Computed values

Crystal; Space group; System; Theory; Remark; Isotropic ²⁹Si hyperfine coupling a [MHz]; Axial ²⁹Si hyperfine coupling b (A∥ = a + 2b) [MHz]
zincblende CSi; -; substitutional magnesium impurity at the silicon site, 3C polytype, charge -1, spin 1/2, about C3v symmetry, nucleus: Si with 4 C at 1.88 to 1.89 Å, 3.38 Å from the atom with the most spin, mean of 3 alike; HSE06; the isotropic part lacks core polarization; 3.30; -0.35
diamond cubic Si; Fd3̄m; substitutional gold next to sodium in an interstitial position, charge +1, spin 1/2, about Cs symmetry, nucleus: Si with 3 Si at 2.28 to 2.47 Å, 1 Au at 2.49 Å and 1 Na at 2.57 Å, 3.84 Å from the atom with the most spin; r2SCAN on HSE06 geometries; "the ground state is unsure; rough, as it's sensitive to the k-mesh; the isotropic part lacks core polarization"; 19.7; 3.01
N₂OSi₂; Cmc2₁; substitutional vanadium impurity at the silicon site, charge -1, spin 1, about C1 symmetry, nucleus: Si with 1 O at 1.63 Å and 3 N at 1.67 to 1.74 Å, 3.0 Å from the atom with the most spin; HSE06; the isotropic part lacks core polarization; -11.0; -0.82